Calculated properties

α-cristobalite SiO2(101) with 4.9 single silanols per nm², band of the bend of OH bonded to Hf and Si (mixed with the Si-O stretch of O bonded to Hf and Si; one mode per cell) at the reacting site before the step O-HfCl(OH)2* + H2O → O-Hf(OH)3* + HCl (earlier: HfCl4 binds at O-H and loses Cl as HCl, then H2O replaces the grafted group's Cl with OH, releasing HCl (twice)), 1.6 nm² cell by r2SCAN+rVV10 (remark: such values missed their lab check in r2SCAN+rVV10) -> band position (harmonic approximation) 1012 1/cm